HfTiN2O (space group I4mm) / DFT (r2SCAN) (remark: doubtful) / hole eff. mass (directional harmonic avg.): 0.554 m_0
C$_{5}$H$_{6}$N$_{2}$O$_{5}$ (space group P$\bar{1}$), (001) in-plane biaxial strain of +2.4% / r2SCAN+D3(BJ) / hole eff. mass (directional harmonic avg.): 2.190 m_0 / total energy per atom referenced to zero strain: 0.894 meV/atom / ⟨σ$_{∥}$⟩ (tension positive): 0.680 GPa
Ga$_{2}$BN$_{3}$ (space group Imm2), pressure: 7.5 GPa / DFT (r2SCAN) / hole eff. mass (directional harmonic avg.): 0.500 m_0
CH$_{8}$N$_{4}$O$_{4}$Te (space group P$\bar{1}$), (100) in-plane biaxial strain of -1% / rVV10 (remark: doubtful: the cell isn't fully relaxed) / hole eff. mass (directional harmonic avg.): 2.761 m_0 / total energy per atom referenced to zero strain: 0.108 meV/atom / ⟨σ$_{∥}$⟩ (tension positive): -0.191 GPa
SnCl$_{2}$F (space group I4/mmm), pressure: 4 GPa / GLLB-SC (remark: doubtful) / hole eff. mass (directional harmonic avg.): 0.484 m_0
Li$_{3}$LaAs$_{2}$ (space group P$\bar{3}$m1) / MGGAC / hole eff. mass (directional harmonic avg.): 0.530 m_0
CsBe$_{2}$I$_{5}$ (space group C2) / DFT (r2SCAN) (remark: doubtful) / hole eff. mass (directional harmonic avg.): 0.956 m_0
ordered MgS$_{0.2}$Se$_{0.2}$Te$_{0.6}$ (space group R3m) / DFT (r2SCAN) / hole eff. mass (directional harmonic avg.): 0.559 m_0
Li$_{2}$BaCrO$_{4}$ (space group I$\bar{4}$2m) / DFT-PBEsol / hole eff. mass (directional harmonic avg.): 2.740 m_0 / VRH shear modulus G: 29.93 GPa / polycrystalline Young's modulus (Hill): 80.20 GPa / C11: 134.8 GPa / C12: 65.38 GPa / C13: 58.62 GPa
IrBiS (space group P2$_{1}$3), -3.6% strain along [001], no Poisson relaxation / TASK (remark: doubtful) / hole eff. mass (directional harmonic avg.): 0.383 m_0
thiourea (CH4N2S) (space group Pnma), +1.2% uniaxial strain along [001] / rVV10 / hole eff. mass (directional harmonic avg.): 1.247 m_0 / total energy per atom referenced to zero strain: 0.097 meV/atom / uniaxial normal stress (compression negative): 0.216 GPa
C$_{10}$H$_{10}$F$_{6}$IN$_{2}$P (space group C2/m) / rVV10 (remark: doubtful) / hole eff. mass (directional harmonic avg.): 1.611 m_0
C4H4TlI3N2 (space group P-1) / optPBE-vdW (remark: doubtful) / hole eff. mass (directional harmonic avg.): 3.189 m_0
SiO$_{2}$ (space group Ama2), pressure: 4 GPa / DFT (r2SCAN) / hole eff. mass (directional harmonic avg.): 4.720 m_0
CsAuC2 (space group P42/mmc) / DFT (r2SCAN) / hole eff. mass (directional harmonic avg.): 0.776 m_0 / VRH shear modulus G: 13.00 GPa / polycrystalline Young's modulus (Hill): 34.13 GPa / C11: 182.5 GPa / C12: 3.33 GPa
SnH2Br2 (space group C2/c) / DFT (LDA) (remark: doubtful) / hole eff. mass (directional harmonic avg.): 1.714 m_0
Kr (space group Fm$\bar{3}$m) / SCAN (remark: doubtful) / hole eff. mass (directional harmonic avg.): 2.797 m_0
K$_{2}$CaPbI$_{6}$ (space group Fm$\bar{3}$m) / DFT-PBEsol (remark: doubtful) / hole eff. mass (directional harmonic avg.): 1.005 m_0
SrTaNO2 (space group Pmc21), -2% uniaxial strain along [010] / WC (remark: doubtful) / hole eff. mass (directional harmonic avg.): 0.759 m_0
C$_{3}$H$_{5}$N$_{9}$ (space group P$\bar{1}$) / r2SCAN+D3(BJ)-ATM / hole eff. mass (directional harmonic avg.): 5.489 m_0
Mg2SnCdS4 (space group C2/m) / DFT (LDA) / hole eff. mass (directional harmonic avg.): 0.564 m_0
Ga$_{5}$AlP$_{2}$Sb$_{4}$ (space group C2), -2.4% equibiaxial strain in (001), other strain components zero / DFT (r2SCAN) / hole eff. mass (directional harmonic avg.): 0.168 m_0 / total energy per atom referenced to zero strain: 14.51 meV/atom / ⟨σ$_{∥}$⟩ (tension positive): -3.889 GPa
BeZn3Se4 (space group P-43m), +3% uniaxial strain along [001], other dimensions held / DFT (LDA) / hole eff. mass (directional harmonic avg.): 0.280 m_0
BaCF (space group C2/m), +4.5% shear deformation between [100] and [010] / mBJ (remark: doubtful) / hole eff. mass (directional harmonic avg.): 6.728 m_0
AgYS$_{2}$ (space group R3m) / DFT (LDA) / hole eff. mass (directional harmonic avg.): 0.495 m_0 / median photon energy hν for optical transitions: 4.782 eV
LaAlSe$_{3}$ (space group R$\bar{3}$c) / DFT-PBEsol / hole eff. mass (directional harmonic avg.): 0.302 m_0
C$_{7}$H$_{8}$O (space group P2$_{1}$) / rVV10 / hole eff. mass (directional harmonic avg.): 2.256 m_0
Na$_{2}$AuGaF$_{6}$ (space group C2/m), (100) in-plane biaxial strain of +1% / hybrid DFT (HSE06) (remark: doubtful) / hole eff. mass (directional harmonic avg.): 6.197 m_0
SrZrSe$_{3}$ (space group Pnma), +1% strain along [001], no Poisson relaxation / DFT-PBEsol (remark: doubtful: the gap is so narrow that the bands may be inverted) / hole eff. mass (directional harmonic avg.): 0.558 m_0
C$_{22}$H$_{12}$S$_{2}$ (space group P2$_{1}$), pressure: 2 GPa / r2SCAN+D4 / hole eff. mass (directional harmonic avg.): 1.949 m_0
CoSb2-type IrN$_{2}$ / DFT (r2SCAN) / hole eff. mass (directional harmonic avg.): 0.387 m_0
C2Cl3N (space group Cmc21), at 3 GPa / r2SCAN+D3(BJ) / hole eff. mass (directional harmonic avg.): 1.732 m_0